Computed values

[transition-state theory on optB88-vdW//r²SCAN+rVV10] amorphous SiO2 with 4.1×10¹⁴ OH/cm², reaction Ru(tmm)(CO)3 → Ru(tmm)(CO)2* + CO (Ru(tmm)(CO)3 = tricarbonyl(trimethylenemethane)ruthenium) at a full inhibitor layer of pivalic acid (bound by tBuCOOH + OH* → C5H9O2* + H2O; 2.8 per nm²), less one molecule per cell,, 1.45 nm² periodic slab, gas held at 10 Pa (remark: not checked against measurements; one patch of a glass that a learned potential made; the slab has a lower form; with estimated vibrations): log10 of the rate constant from the adsorbed state in s⁻¹ at 250 °C = -5.6
[transition-state theory on optB88-vdW//r²SCAN+rVV10] bare Ru(0001) slab, reaction [C2H3O2]* + Hf(NEtMe)4 → NEtMe* + [C2H3O2]Hf(NEtMe)3* (Hf(NEtMe)4 = tetrakis(ethylmethylamido)hafnium) at a full inhibitor layer of acetic acid (bound by AcOH → C2H3O2* + ½ H2; 7.6 per nm²), less one molecule per cell,, 1.57 nm² periodic slab, gas held at 10 Pa (remark: not checked against measurements; from a constrained structure, not a true saddle; with estimated vibrations): log10 of the rate constant from the adsorbed state in s⁻¹ at 250 °C = -19.0
[transition-state theory on rev-vdW-DF2//r²SCAN+rVV10] bare Cu(111) slab, reaction [C4H8S]H* + RuO4 → [C4H8S]ORuO2(OH)* at a full inhibitor layer of butanethiol (bound by BuSH → C4H9S* + ½ H2; 6.1 per nm²), 1.48 nm² periodic slab, gas held at 10 Pa (remark: not checked against measurements; an unconfirmed saddle; the adsorbed precursor is ionized, so this holds only at about one per cell; with estimated vibrations): log10 of the rate constant from the adsorbed state in s⁻¹ at 250 °C = 0.6
[transition-state theory on optB88-vdW//r²SCAN+rVV10] amorphous Al2O3 with 7.2×10¹⁴ OH/cm², reaction O-H* + MoOCl4 → O-MoOCl3* + HCl at a full inhibitor layer of aniline (bound by aniline + OH* → C6H6N* + H2O; 4.5 per nm²), less one molecule per cell,, 1.11 nm² periodic slab, gas held at 10 Pa (remark: not checked against measurements; from a constrained structure, not a true saddle; one patch of a glass that a learned potential made; the slab has a lower form; the true top may be higher; with estimated vibrations): log10 of the rate constant from the adsorbed state in s⁻¹ at 400 °C = -0.7
[transition-state theory on optB88-vdW//r²SCAN+rVV10] amorphous HfO2 with 6.7×10¹⁴ OH/cm², reaction O-H* + HfCl4 → O-HfCl3* + HCl at a full inhibitor layer of ethanol (bound by EtOH + OH* → C2H5O* + H2O; 5.9 per nm²), 1.19 nm² periodic slab, gas held at 10 Pa (remark: not checked against measurements; one patch of a glass that a learned potential made; with estimated vibrations): log10 of the rate constant from the adsorbed state in s⁻¹ at 250 °C = -3.0
[transition-state theory on rev-vdW-DF2//r²SCAN+rVV10] bare Mo(110), reaction Hf(NMe2)4 → C8H23HfN4* + H* (by C-H scission; Hf(NMe2)4 = tetrakis(dimethylamido)hafnium) at a full inhibitor layer of butylphosphonic acid (bound by BuPO3H2 → PC4H10O3* + ½ H2; 5.9 per nm²), 1.54 nm² cell, gas at 10 Pa (remark: not checked against measurements; a surface atom is drawn up, over an unknown barrier; from a constrained structure, not a true saddle; its electronic state is in doubt; the inhibitors move aside, over an unknown barrier; with estimated vibrations): log10 of the rate constant from the adsorbed state in s⁻¹ at 250 °C = -87.6
[transition-state theory on optB88-vdW//r²SCAN+rVV10] bare W(110) slab, reaction [C4H7O]* + Hf(OtBu)4 → OtBu* + [C4H7O]Hf(OtBu)3* (Hf(OtBu)4 = tetrakis(tert-butoxo)hafnium) at a full inhibitor layer of butanal (bound by butanal → C4H7O* + ½ H2; 4.0 per nm²), 1.48 nm² periodic slab, gas held at 10 Pa (remark: not checked against measurements; from a constrained structure, not a true saddle; with estimated vibrations): log10 of the rate constant from the adsorbed state in s⁻¹ at 250 °C = -35.1
[transition-state theory on optB88-vdW//r²SCAN+rVV10] clean TiN(100), reaction [C2H6N]* + RuCp2 → C5H5* + [C2H6N]Ru(C5H5) (RuCp2 = bis(cyclopentadienyl)ruthenium) at a full inhibitor layer of bis(dimethylamino)dimethylsilane (bound by SiMe2(NMe2)2 → SiC4H12N* + C2H6N*; 1.1 per nm²), 1.78 nm² periodic slab, gas held at 10 Pa (remark: not checked against measurements; a structure isn't fully relaxed; an upper limit; from a constrained structure, not a true saddle; its electronic state is in doubt; with estimated vibrations): log10 of the rate constant from the adsorbed state in s⁻¹ at 250 °C = -20.9
[transition-state theory on optB88-vdW//r²SCAN+rVV10] amorphous Si3N4 with 4.3 NH2 and 4.3 NH per nm², reaction [C4H8O]* + Mo(CO)6 → [C4H8O]Mo(CO)5* + CO at a full inhibitor layer of butanal (bound by butanal → C4H8O*; 0.9 per nm²), 1.16 nm² cell, gas at 10 Pa (remark: not checked against measurements; a higher saddle may lie on the way; from a constrained structure, not a true saddle; its edge-sharing tetrahedra may be unusually reactive; one patch of a glass that a learned potential made; the slab has a lower form; with estimated vibrations): log10 of the rate constant from the adsorbed state in s⁻¹ at 250 °C = -11.1